First-principles data

Hf2BiSb5 in Cm, monoclinic / OFR2 / mean density of states in a window of roughly ±0.4 eV centred on E_F: 0.431 states/eV per atom
Zr4GaAl in P4/mcc, neutral Ga vacancy, 24-atom cell / SCAN+rVV10 / mean density of states in a window of roughly ±0.4 eV centred on E_F: 1.053 states/eV per atom
MgTiNi4 in F-43m, cubic, substitutional Au on the Ni site (Au_Ni), substitution level 1/16 / BEEF-vdW / mean density of states in a window of roughly ±0.4 eV centred on E_F: 0.928 states/eV per atom
TiMnTe4 in P-3m1, trigonal, neutral Ti antisite on the Te site (Ti_Te) (next to 3 Mn), 24-atom simulation cell / DFT (r2SCAN) (remark: doubtful) / mean density of states in a window of roughly ±0.4 eV centred on E_F: 0.445 states/eV per atom / spin polarization near the Fermi level: 27.98 % / net spin magnetic moment per cell: 11.85 μ_B / largest single-site spin moment (m_max): 3.713 μ_B
Y5BSe4 in I4/m, tetragonal, neutral Se antisite on the B site (Se_B), 40-atom simulation cell / DFT (r2SCAN) / mean density of states in a window of roughly ±0.4 eV centred on E_F: 0.357 states/eV per atom
L12 Fe3Ge, substitutional Bi on the Ge site (Bi_Ge), substitution level 1/8 / rev-vdW-DF2 / mean density of states in a window of roughly ±0.4 eV centred on E_F: 1.013 states/eV per atom / spin polarization near the Fermi level: -53.14 % / net spin magnetic moment per cell: 49 μ_B / largest single-site spin moment (m_max): 2.098 μ_B
CaAu2 in Imma, orthorhombic, neutral Au interstitial (Au_i), 24-atom simulation cell / hybrid DFT (HSE06) / mean density of states in a window of roughly ±0.4 eV centred on E_F: 0.275 states/eV per atom
Mg2Pd3Si in R-3m, Ge substituting for Si, 1 in 4 / SCAN+rVV10 / mean density of states in a window of roughly ±0.4 eV centred on E_F: 0.252 states/eV per atom
Ta3In in Pm-3n, cubic / r2SCAN+SOC / mean density of states in a window of roughly ±0.4 eV centred on E_F: 1.180 states/eV per atom
ScTiCu4Al2 in Fddd, orthorhombic, substitutional Zr on the Sc site (Zr_Sc), substitution level 1/4 / hybrid DFT (HSE06) / mean density of states in a window of roughly ±0.4 eV centred on E_F: 0.261 states/eV per atom
TiMo6Al in C2/m, neutral Mo vacancy (next to 3 Al, 10 Mo and 1 Ti), 24-atom cell / MS1 / mean density of states in a window of roughly ±0.4 eV centred on E_F: 0.763 states/eV per atom
AlIn2Sb3 in Imm2, orthorhombic / hybrid DFT (HSE06) / mean density of states in a window of roughly ±0.4 eV centred on E_F: 0.274 states/eV per atom / E_mix (ref. InSb and AlSb, both Cmcm): 25.94 meV atom⁻¹